Simulation summary

Compound & Space group & System & Functional & Quadrupolar coupling constant C$_{Q}$ for nitrogen-14 [MHz] & Atomic spin population (Voronoi partitioning) [electrons] \\
\hline
wurtzite AlN & P63mc & vanadium (V, which isn't a vacancy) on Al's site, charge 0, spin 1, about C3v symmetry, nucleus: N with 3 Al at 1.88 Å and 1 V at 2.01 Å, 2.01 Å from the atom with the most spin & r2SCAN on HSE06 geometries & 0.06 & 0.030 \\